First-principles data

Q: What does DFT-r2SCAN give for Sn2PbSi (C2/m, monoclinic)?
A: The formation energy is 0.23 eV per atom.

Task: estimate the WC result for Hf3FeCo2Pt6 (C2/m, monoclinic).
Answer: density of states within about 0.4 eV of the Fermi level 0.611 states/eV per atom, spin polarisation near the Fermi level -70.51 % and largest spin moment on one atom 2.267 μB